{"compound": "gaseous Zr(NCO)(OMe)3⁺", "system": "doublet, cation of: (isocyanato)trimethoxozirconium", "method": "ωB97X-D3(BJ)", "maximum O–Zr–O valence angle [degrees]": 115}
{"compound": "gaseous Zr(NCO)(OMe)3⁻", "system": "doublet, anion of: (isocyanato)trimethoxozirconium", "method": "ωB97X-D3(BJ)", "maximum O–Zr–O valence angle [degrees]": 145}